Calculated properties

InCl3 adsorbed on Si0.5Ge0.5(100)-(2×1), with one H on each dimer atom, coverage 0.82 per nm², reacted: its In on 1 Ge, 1 of its Cl on 1 Si, inserted into a surface bond, and in the surface 1 Ge-Si bond opened by RPBE-D3//r2SCAN+rVV10 (remark: not checked against measurements; one random arrangement of the alloy; counts from the monomer, though the vapour can be largely dimers; other products may be lower) → energy of reactive adsorption from the gas phase, negative for exothermic adsorption -1.05 eV
IrCaSi3 (I4mm), r2SCAN-relaxed structure by HSE06 + Boltzmann transport with a constant mean free path (remark: the same calculation in r2SCAN missed its lab check) → apparent carrier concentration from the magnitude of the mean Hall coefficient at 295 K 2.60 ×10²² cm⁻³, Hall-effect mobility at 295 K per nm of carrier mean free path 1.50 cm² V⁻¹ s⁻¹
amorphous Ga2O3, O atom (bonded to 3 Ga; 3.30 Å from the defect) at an O vacancy (charge 0; the missing O was bonded to 2 Ga; nearest metals Ga at 1.3 Å, Ga at 1.6 Å, Ga at 3.0 Å, Ga at 3.5 Å and Ga at 3.7 Å) by r2SCAN meta-GGA (remark: such values missed their lab check; a learned potential made the glass; includes a lasting rearrangement of the glass) → ¹⁷O quadrupole coupling C_Q (eQV_zz/h) 3.73 MHz, EFG asymmetry parameter η 0.79
O-bound bis(tert-butylimido)(dimethylamido)molybdenum fragment from the reaction of Mo(NtBu)2(NMe2)2 with surface O-H (byproduct HNMe2) on amorphous SiO2 having 4.1 OH per nm², H2 adsorbed, simulation cell cross-section 1.45 nm² by transition-state theory on r2SCAN+rVV10 (remark: not checked against measurements; one patch of a glass that a learned potential made; the slab has a lower form) → log10 of the prefactor of molecular desorption in s⁻¹ at 250 °C 12.5, log10 k_des (k_des in s⁻¹) for desorption of the intact molecule at 150 °C 12.9, log10 k_des (k_des in s⁻¹) for desorption of the intact molecule at 250 °C 12.8, log10 k_des (k_des in s⁻¹) for desorption of the intact molecule at 350 °C 12.8, log10 k_des (k_des in s⁻¹) for desorption of the intact molecule at 450 °C 12.7
[WO2(C2H3O2)2(OH)2]²⁻ anion in water, distorted octahedral, singlet, ligand bound by 2 carboxyl O; ligand, in any protonation state: acetate by B3LYP-D4/C-PCM with no outer waters → maximum harmonic frequency ω_max 3792 cm⁻¹
gaseous Si(nBu)F3, name: butyltrifluorosilane by ωB97M-V//ωB97X-D3(BJ) → cation relaxation energy (E_relaxed − E_neutral geometry) -1.01 eV
vacancy-compensated Ca-doped Pca2₁ HfO2, Ca on 6.25% of cation sites and vacancies on 3.12% of O sites, (001) growth plane, +2% biaxial strain, disorder represented by a single quasi-random Hf30Ca2O62 supercell by r2SCAN+rVV10 (remark: not checked against measurements) → unit-cell edge length a 5.346 Å, b 5.123 Å, lattice constant c 5.026 Å
amorphous In-Ga oxide (In:Ga = 3:1), H atom (of a hydroxyl; nearest O at 0.966 and 2.40 Å; its O has Ga at 2.03 Å (which has 6 O), In at 2.29 Å (6 O), In at 2.32 Å (4 O)) at interstitial H (charge -1; as a hydroxyl; nearest metals In at 2.6 Å, Ga at 2.6 Å, In at 2.8 Å, In at 2.8 Å and In at 3.1 Å) by r2SCAN meta-GGA (remark: such values missed their lab check, which had only other elements; a learned potential made the glass; it may ionize in a larger cell; metals trap two of the electrons, and in HSE06 such forms are almost never as stable as charge +1; includes a lasting rearrangement of the glass) → quadrupolar coupling C_Q(²H) 0.300 MHz, EFG asymmetry parameter η 0.01
gas-phase reaction AuMe3(PMe3) + HF → AuMe2F(PMe3) + CH4 by transition-state theory on r2SCAN-D4//PBE0-D3(BJ) (remark: not checked against measurements; the barrier from the reactants' complex may be much higher) → log10 of the reaction frequency per molecule (s⁻¹) in 100 Pa of co-reactant at 200 °C -2.1, log10 of the reaction frequency per molecule (s⁻¹) in 100 Pa of co-reactant at 300 °C -1.2, log10 of the reaction frequency per molecule (s⁻¹) in 100 Pa of co-reactant at 400 °C -0.6
amorphous In-Ga-Zn oxide (In:Ga:Zn = 5:1:6), In atom (with a share of the trapped electrons; neighbours O at 2.09, 2.12, 2.19 and 2.25 Å; nearest metal Zn at 3.02 Å; 2.27 Å from the defect) at an O vacancy (charge 0; the missing O was bonded to 2 In and 2 Zn; nearest metals Zn at 2.1 Å, In at 2.3 Å, Zn at 2.3 Å, In at 2.5 Å and Zn at 2.9 Å) by r2SCAN meta-GGA (remark: such values missed their lab check, which had only other elements; a learned potential made the glass; it may ionize in a larger cell) → ¹¹⁵In quadrupole coupling C_Q (eQV_zz/h) 214 MHz, EFG asymmetry parameter η 0.73
ordered Hf0.5Zr0.5O2 (Pc), pair made of the H interstitial and a Sc atom occupying a Hf lattice site, polar orthorhombic phase, Hf and Zr in alternate (001) planes, charge +1, C1 symmetry, local vibrational mode: the highest of 3, mainly a stretch of O-H by r2SCAN meta-GGA (remark: the neighbours' giving way would lower it by roughly 3%) → anharmonic fundamental wavenumber without mode coupling 3299 cm⁻¹, anharmonic first-overtone frequency 6379 cm⁻¹, anharmonically corrected fundamental band position after H-to-D exchange 2442 cm⁻¹, frequency ratio r = ω_H/ω_D including anharmonicity 1.351, anharmonic frequency shift relative to the harmonic value -5.9 %
SiI4 on Si-terminated C54-TiSi2(111) by RPBE//rev-vdW-DF2 (remark: the same calculation in rev-vdW-DF2 missed its lab check) → E_ad (negative = bound) 0.36 eV, energy of formation from HI(g), SiH4(g) and H2(g) -1.96 eV
amorphous multicomponent oxide with In, Ga and Zn cations in a mole ratio of 4:2:3, O atom (bonded to 1 In and 2 Zn at 1.87 to 2.03 Å), defect-free, melt-quenched sample 3 by r2SCAN with semicore states (remark: such values missed their lab check; a learned potential made the glass; the sign means little, as η is near 1) → ¹⁷O quadrupole coupling C_Q (eQV_zz/h) 5.42 MHz
NO adsorbed on the Al/Sc termination of Al3Sc(111) by RPBE//rev-vdW-DF2 (remark: the same calculation in rev-vdW-DF2 missed its lab check) → E_ad (negative = bound) -2.42 eV, energy of formation from NH3(g), H2O(g) and H2(g) 1.67 eV
added Ti atom in a-Ti47N33O20, optimized from starting points in the largest free-volume pockets, avg. over sites by RPBE on r2SCAN geometries (remark: not checked against measurements; a learned potential made the glass) → solution energy referenced to bulk Ti -0.53 eV
Si(100)-(2×1):H with one H bonded to each Si of every dimer, gain peak (mostly the antisymmetric deformation of CH3 bonded to Al) in the infrared difference spectrum (after less before, reacting groups only, field normal to the surface, 20 cm-1 line width) of the step Si-H* + AlMe3 → Si-AlMe2* + CH4, supercell cross-section 1.2 nm² by r2SCAN+rVV10 (remark: not checked against measurements; this method's intensities are noisy on Si and Ge, and weak ones by twofold or more; the product may have lower forms) → per-cell gain in infrared absorption intensity, given as that of one equally tall line 5.7 km/mol
fluorinated wurtzite ZnO(10-10), with 11.9 F per nm², reaction Zn(tfac)* + F* → Zn vacancy + ZnF(tfac)(g) (tfac = trifluoroacetylacetonate) at a top Zn atom (originally bonded to 4 F and 1 O), 1.34 nm² cell by ωB97M-V//r2SCAN+rVV10 (remark: not checked against measurements; the surface is metastable, as it has a lower form) → energy change on desorption of the etch product 2.67 eV
N_O defect in a-Ga-Zn-O (Ga/Zn = 1/2), E_F = E_C, relative to ½N2 and ½O2, O site with Zn neighbors at 1.96, 1.97, 1.99 and 2.00 Å in the pristine host by HSE06 hybrid DFT (remark: a learned potential made the glass; not checked against measurements, and a related check on crystals missed; one site in one model) → charged-state formation energy (q = +1) 6.77 eV, charged-state formation energy (q = -1) 3.76 eV
bare Cu(111) slab, surface Cu atom (bonded to 9 Cu, and to O of the adsorbate; 0.1 Å above the adsorbate-free surface's top heavy atom) beside intact adsorbed CF3COOH, areal coverage of 1.14 per square nanometer by r2SCAN ΔSCF on r2SCAN+rVV10 geometries (remark: its lab check passed, but had no case like this) → copper 2p3/2 electron binding energy below the Fermi level after calibration against a single experimental peak 932.46 eV, Cu 2p3/2 core-level shift with respect to the substrate line -0.34 eV, initial-state Cu 2p3/2 chemical shift referenced to the substrate signal -0.31 eV, final-state (screening) contribution to the Cu 2p3/2 binding energy shift from the substrate line -0.03 eV
bare Si(100), with buckled dimers (p(2×2)) versus amorphous Al2O3 with 7.2 OH per nm², initial uptake of methylsilane with no inhibitor, precursor at 10 Pa by transition-state theory on optB88-vdW//r2SCAN+rVV10 (no better than guessing on published processes) (remark: r2SCAN+rVV10 missed its lab check on sticking probabilities; first steps on ideal surfaces, not a film's selectivity; one patch of a glass that a learned potential made; the limits are for a further step that takes 1 s or no time; the slab has a lower form; this approach missed its lab check on selectivity; uptake on Al2O3 may be too high; uptake on bare Si may be too low) → log10(uptake rate on bare Si / uptake rate on Al2O3) at 600 °C (lower bound) 3.0, upper limit of the log10 uptake rate ratio, bare Si vs. Al2O3, at 600 °C 4.2
ferroelectric orthorhombic zirconia, Sr atom occupying a Zr lattice site by r2SCAN meta-GGA (remark: this charge state isn't settled) → Bader charge of the Sr atom in charge state +2 1.61 e, Bader charge of the Sr atom in charge state +1 1.60 e
organosilica glass (SiCOH) with Si:CH3 = 3:2 (model composition Si27C18O45H54), reaction Si-O + H2 → Si-H + H-O of one molecule with one Si-O bond, scission of a representative 1.64 Å bond, with 3 O and 1 C around the attacked silicon and 2 Si subtending 134° at the leaving oxygen by r2SCAN+rVV10 (remark: barely checked against measurements; the glass is a bond-switching model; probably about 0.2 eV too low, to judge by coupled cluster on molecules) → E_TS (vs. free gas + empty glass) 2.72 eV, E_TS − E(lowest state of the molecule beside the bond) 2.80 eV
wurtzite ZnO with Be on 8.33% of the cation sites, stress-free, one quasi-random Zn44Be4O48 cell by HSE06 hybrid DFT (remark: not checked against measurements) → piezoelectrically stiffened longitudinal sound velocity along the c axis 6.63 km s⁻¹
wurtzite-structure AlN alloyed with La at 8.33% cation-site occupancy, La atoms filling entire columns along c, mechanically free, Al44La4N48 cell, lowest of the unconstrained pathways found for reversing the polarization of 48 formula units by HSE06 on r2SCAN+rVV10 geometries (remark: not checked against measurements) → ferroelectric switching barrier 73.7 meV per formula unit